V2AlC (P63/mmc) (MAX-phase structure, in shear on (10-10) along [-12-10], other stresses relaxed) was studied in r2SCAN meta-GGA, where its strain normal to the plane (at 21% shear strain) equals 3.3 %, its strain normal to the plane (at 24.5% shear strain) equals 4.3 %, its strain normal to the plane (at 26.2% shear strain) equals 4.8 % and its strain normal to the plane (at 28% shear strain) equals 5.4 %.

Within r2SCAN meta-GGA, CrSi₂ (P6₂22) (C40 crystal, shear plane (11-21), shear direction [1-100], cell otherwise free to relax) is found to have a strain normal to the plane (at 21% shear strain) of 4.7 %, a strain normal to the plane (at 24.5% shear strain) of 6.2 % and a strain normal to the plane (at 28% shear strain) of 8.4 %.

HfC (Fm-3m) (under (111)[11-2] shear, all other stress components relaxed) was studied in r2SCAN meta-GGA (remark: past the first instability in r2SCAN), where its strain normal to the plane (at 42% shear strain) equals 12.2 %, its strain normal to the plane (at 45.5% shear strain) equals 14.4 % and its strain normal to the plane (at 49% shear strain) equals 16.8 %.

Within r2SCAN meta-GGA, GaSb (F-43m) (in biaxial tension in (100), equal strains in the plane, free along its normal) is found to have a strain normal to the plane (at 0.8% biaxial strain) of -0.7 %, a strain normal to the plane (at 2% biaxial strain) of -1.7 %, a strain normal to the plane (at 4% biaxial strain) of -3.5 %, a strain normal to the plane (at 6% biaxial strain) of -5.3 %, a strain normal to the plane (at 8% biaxial strain) of -7.3 % and a strain normal to the plane (at 10% biaxial strain) of -9.4 %.